Simulation summary

Crystal & Space group & Theory & Remark & ΔH$_{f}$ [eV per atom] & experiment \\
\hline
Ca$_{5}$Mg & P4/mmm & MS1 & doubtful: it includes the strain energy of another functional's geometry & 0.0 & - \\
AgCuHgSnS$_{4}$ & I$\bar{4}$ & r2SCAN+D3(BJ) & - & -0.4 & - \\
Nb$_{4}$GeC$_{2}$Sb & P$\bar{6}$m2 & LAK & doubtful: it includes the strain energy of another functional's geometry & -0.5 & - \\
LaIr$_{2}$Ga$_{2}$ & I4/mmm & DFT-HSE06 & - & -0.9 & - \\
CsLiSnBr4Cl2 & C2 & SG4 & doubtful: it includes the strain energy of another functional's geometry & -1.3 & - \\
Cd$_{4}$ZnS$_{4}$Se & R3m & r2SCAN+D3(BJ) & doubtful: it includes the strain energy of another functional's geometry & -0.8 & - \\
Ca$_{2}$Zn$_{3}$CdSe$_{4}$Te$_{2}$ & P1 & MACE-MPA-0+D3(BJ) (machine-learned potential) & - & -0.9 & - \\
AgScTe$_{2}$ & P$\bar{4}$m2 & DFT-r2SCAN & - & -0.8 & - \\
Mg5ZnO6 & P-4m2 & DFT-HSE06 & - & -2.4 & - \\
Zr$_{5}$S$_{2}$Se$_{6}$Te$_{2}$ & P3m1 & DFT-HSE06 & doubtful: it includes the strain energy of another functional's geometry & -1.5 & - \\
ZnCdHfO$_{4}$ & Amm2 & DFT-PBEsol & - & -2.1 & - \\
ditantalum pentoxide (Ta$_{2}$O$_{5}$) & C2/m & DFT-HSE06 & doubtful: it includes the strain energy of another functional's geometry & -2.9 & Ta2O5 (phase not stated): formation enthalpy -486 kcal/mol (298 K) \\